Computed values

1. reaction MoH2Cp2(g) → Mo(s) + 5 C2H2(g) + H2(g): optB88-vdW//rev-vdW-DF2 (remark: this method missed its lab check, putting depositions too far uphill) electronic energy of reaction 10.37 eV, Gibbs free energy change at 200 °C for gaseous reactants and products each at 1 bar 5.93 eV, Gibbs free energy change at 300 °C for gaseous reactants and products each at 1 bar 5.10 eV, Gibbs free energy change at 400 °C for gaseous reactants and products each at 1 bar 4.27 eV